When one NH3 molecule in amorphous GeO2 is calculated with transition-state theory on PBE0-D3(BJ) on r2SCAN+rVV10 geometries (remark: not checked against measurements; a learned potential made the glass; uncertain by an order of magnitude or more; a real film may be far more permeable; in some cells a lower path may be missing, or one of the path's saddles is unconfirmed, so the barrier may be too low), the lg P at 200 °C (permeability P in mol/(m·s·Pa), dilute permeant, median over 5 cells) is -19.5 and the lg P at 400 °C (permeability P in mol/(m·s·Pa), dilute permeant, median over 5 cells) is -18.2.
When one CO2 molecule in amorphous GeS2 network (at the bottleneck of one simulation cell, centered 2.53 Å from the nearest atom of the unperturbed glass, shortest guest–host contact O···S 2.82 Å) is calculated with transition-state theory on r2SCAN+rVV10 (remark: not checked against measurements; a learned potential made the glass; uncertain by an order of magnitude or more; a real film may be far more permeable), the log10 permeability coefficient (mol m⁻¹ s⁻¹ Pa⁻¹) for that cell at 200 °C, dilute gas is -18.8 and the log10 permeability coefficient (mol m⁻¹ s⁻¹ Pa⁻¹) for that cell at 400 °C, dilute gas is -17.7.
We ran transition-state theory on r2SCAN+rVV10 on one He atom in amorphous Na2Si2O5 network (at one cell's bottleneck, in a ring of 2 Na, 4 Si and 6 O atoms, centred 1.56 Å from the nearest atom of the undisturbed glass, closest contact He to Na 2.22 Å) (remark: not checked against measurements; a learned potential made the glass; bonds of the glass change; uncertain by an order of magnitude or more; a real film may be far more permeable) and found that its log10 permeability coefficient (mol m⁻¹ s⁻¹ Pa⁻¹) for that cell at 25 °C, dilute gas is -25.0, its log10 permeability coefficient (mol m⁻¹ s⁻¹ Pa⁻¹) for that cell at 200 °C, dilute gas is -20.7 and its log10 permeability coefficient (mol m⁻¹ s⁻¹ Pa⁻¹) for that cell at 400 °C, dilute gas is -18.5.
We ran transition-state theory on r2SCAN+rVV10 on one NO molecule in H-containing amorphous SiOCN (11 at.% H, simulated as Si40O40N18C10H14) (at one cell's bottleneck, in a ring of 8 Si, 2 C, 1 N and 5 O atoms, centred 1.96 Å from the nearest atom of the undisturbed glass, closest contact N to H 2.33 Å) (remark: not checked against measurements; the glass is a bond-switching model; the search can miss sites where the gas takes an electron or reacts; may hold only below about 10^5 Pa; uncertain by an order of magnitude or more; a real film may be far more permeable) and found that its log10 permeability coefficient (mol m⁻¹ s⁻¹ Pa⁻¹) for that cell at 25 °C, dilute gas is -28.9.
When one He atom in amorphous SiOₓ with x = 1.75 (modelled as Si40O70) (at one cell's bottleneck, in a ring of 8 Si and 8 O atoms, centred 2.39 Å from the nearest atom of the undisturbed glass, closest contact He to O 2.48 Å) is calculated with transition-state theory on r2SCAN+rVV10 (remark: not checked against measurements; the glass is a bond-switching model; uncertain by an order of magnitude or more; a real film may be far more permeable), the log10 permeability coefficient (mol m⁻¹ s⁻¹ Pa⁻¹) for that cell at 25 °C, dilute gas is -14.4, the log10 permeability coefficient (mol m⁻¹ s⁻¹ Pa⁻¹) for that cell at 200 °C, dilute gas is -13.8, the log10 permeability coefficient (mol m⁻¹ s⁻¹ Pa⁻¹) for that cell at 400 °C, dilute gas is -13.5 and the log10 permeability coefficient (mol m⁻¹ s⁻¹ Pa⁻¹) for that cell at 900 °C, dilute gas is -13.1.
We ran transition-state theory on r2SCAN+rVV10 on one H2O molecule in amorphous Si2N2O network (at one cell's bottleneck, in a ring of 6 Si, 4 N and 2 O atoms, centred 1.89 Å from the nearest atom of the undisturbed glass, closest contact H to O 1.29 Å) (remark: not checked against measurements; a learned potential made the glass; for the intact gas, which may also react with the glass; uncertain by an order of magnitude or more; a real film may be far more permeable) and found that its log10 permeability coefficient (mol m⁻¹ s⁻¹ Pa⁻¹) for that cell at 200 °C, dilute gas is -46.7, its log10 permeability coefficient (mol m⁻¹ s⁻¹ Pa⁻¹) for that cell at 400 °C, dilute gas is -37.8 and its log10 permeability coefficient (mol m⁻¹ s⁻¹ Pa⁻¹) for that cell at 900 °C, dilute gas is -28.7.
When one N2 molecule in amorphous InGaZnO4 network (at the bottleneck of one simulation cell, centered 1.98 Å from the nearest atom of the unperturbed glass, shortest guest–host contact N···O 1.60 Å) is calculated with transition-state theory on r2SCAN+rVV10 (remark: not checked against measurements; a learned potential made the glass; bonds of the glass change; the gas reacts beyond the saddle; the gas is partly an ion, which semilocal DFT favours; a lower path may be missing; uncertain by an order of magnitude or more; a real film may be far more permeable), the log10 permeability coefficient (mol m⁻¹ s⁻¹ Pa⁻¹) for that cell at 25 °C, dilute gas is -77.7, the log10 permeability coefficient (mol m⁻¹ s⁻¹ Pa⁻¹) for that cell at 200 °C, dilute gas is -54.9 and the log10 permeability coefficient (mol m⁻¹ s⁻¹ Pa⁻¹) for that cell at 400 °C, dilute gas is -43.4.
We ran transition-state theory on rev-vdW-DF2 on r2SCAN+rVV10 geometries on one NO molecule in porous methylated silica glass (SiCOH) containing two CH3 groups per three Si (modeled by Si27C18O45H54) (remark: not checked against measurements; the glass is a bond-switching model; the search can miss sites where the gas takes an electron or reacts; uncertain by an order of magnitude or more; a real film may be far more permeable; in some cells the top is approximate, as no saddle converged, or a lower path may be missing) and found that its lg P at 25 °C (permeability P in mol/(m·s·Pa), dilute permeant, median over 5 cells) is -11.3, its lg P at 200 °C (permeability P in mol/(m·s·Pa), dilute permeant, median over 5 cells) is -11.9 and its lg P at 400 °C (permeability P in mol/(m·s·Pa), dilute permeant, median over 5 cells) is -12.1.